Calculated properties

VO(AsO4) (vanadyl arsenate) in Cc, monoclinic, element: Mg
functional: r2SCAN+U
mean potential for magnesium intercalation: 2.62 V
Mg insertion capacity: 233 mAh/g